Calculated properties

(110)-oriented L10 PtNi surface (P4/mmm), film thickness 17.1 Å
functional: rev-vdW-DF2
magnetic moment: 0.48 μB/atom